We ran r2SCAN+rVV10//rev-vdW-DF2 on the elementary step *Hf(N(CH₃)₂) + *H → *Hf + *HN(CH₃)₂ on the Hf/N termination of HfN(100) (remark: this method puts whole depositions too far uphill) and found that its reaction energy with each species adsorbed separately is 1.60 eV.

When the aqueous conversion of [Cd(C2H5O7P2)(H2O)4]⁻ (octahedral, singlet, ligand bound by 2 phosphoryl O, protonated at alcohol O and phosphoryl O) to [Cd(C2H5O7P2)(H2O)3]⁻ (trigonal bipyramidal, singlet, ligand bound by 2 phosphoryl O, protonated at alcohol O and phosphoryl O) (balanced by liquid water; ligand, in any protonation state: 1-hydroxyethane-1,1-diphosphonate) is calculated with ωB97M-V/SMD//B3LYP-D4 with no outer waters (remark: not checked against measurements), the standard ΔG at 25 °C is 11.8 kJ/mol.